Calculated properties

- F-43m CdTe containing 9.0×10²⁰ cm⁻³ of Sb_Te defects (6.25% of Te sites), regular array of uncharged dopant atoms, r2SCAN+rVV10-optimized cell of the undoped host, spin-orbit effects omitted: HSE06 on r2SCAN geometries (remark: this method missed its lab check) Burstein–Moss shift ΔEBM (undoped host, rigid bands, same hole concentration) 0.392 eV, optical effective mass m*_opt (undoped host, rigid bands, same hole concentration) 0.616 m_e, rigid-band unscreened plasma energy of the pristine host at equal hole density 1.42 eV